[SevenNet-0 (machine-learned potential)] Ba₃GeSn₂O₉ in No. 164: lowest optical phonon at the zone centre (negative if imaginary) = 99.99 cm⁻¹
[r2SCAN meta-GGA] B20 NiSi in No. 198, +2.4% uniaxial strain along [001]: density = 6.458 g/cm³, mean distance to the nearest neighbour = 2.340 Å, shortest distance from Ni to its first shell of neighbours = 2.340 Å, longest distance from Ni to its first shell of neighbours = 2.438 Å, mean transverse strain = -1.043 % [measured: unstrained NiSi (orthorhombic, Pnma): density = 5.97 g/cm³ (calculated from X-ray lattice constants)]
[HSE06 hybrid DFT] Cd₂Ge₂P₃Sb in No. 5: calculated band gap = 1.05 eV
[HISS+SOC] In₂BaTeSe₃ in No. 5: calculated band gap = 2.65 eV